Calculated properties

glassy SnO$_{2}$–In$_{2}$O$_{3}$–SiO$_{2}$ (45.2 mol% SnO$_{2}$, 19 mol% In$_{2}$O$_{3}$, 35.7 mol% SiO$_{2}$) by r²SCAN+rVV10 (remark: a learned potential made the glass) -> electronic dielectric constant 3.61, static dielectric constant 11.5
glassy B$_{2}$O$_{3}$–SiO$_{2}$–ZrO$_{2}$ (43.9 mol% B$_{2}$O$_{3}$, 40.3 mol% SiO$_{2}$, 15.8 mol% ZrO$_{2}$) by r²SCAN+rVV10 (remark: a learned potential made the glass) -> electronic dielectric constant 2.38, static dielectric constant 4.70
amorphous Si28Sb14Ge12Se46 by r²SCAN+rVV10 (remark: a learned potential made the glass) -> electronic dielectric constant 8.11, static dielectric constant 10.7
amorphous B62La24Si7Ti7 oxide by r²SCAN+rVV10 (remark: a learned potential made the glass) -> electronic dielectric constant 3.03, static dielectric constant 10.5
glassy Al$_{2}$O$_{3}$–HfO$_{2}$ (47.1 mol% Al$_{2}$O$_{3}$, 52.9 mol% HfO$_{2}$) by r²SCAN+rVV10 (remark: a learned potential made the glass) -> electronic dielectric constant 3.43, static dielectric constant 12.7
glassy Si$_{0.65}$Y$_{0.27}$Al$_{0.08}$O$_{1.33}$N$_{0.33}$ by r²SCAN+rVV10 (remark: a learned potential made the glass) -> electronic dielectric constant 3.10, static dielectric constant 8.92
glassy Se$_{44}$Sb$_{34}$As$_{22}$ by r²SCAN+rVV10 (remark: a learned potential made the glass) -> electronic dielectric constant 12.6, static dielectric constant 26.4
glassy Al$_{2}$O$_{3}$–Ta$_{2}$O$_{5}$–HfO$_{2}$ (28.9 mol% Al$_{2}$O$_{3}$, 27.3 mol% Ta$_{2}$O$_{5}$, 43.8 mol% HfO$_{2}$) by r²SCAN+rVV10 (remark: a learned potential made the glass) -> electronic dielectric constant 3.86, static dielectric constant 14.6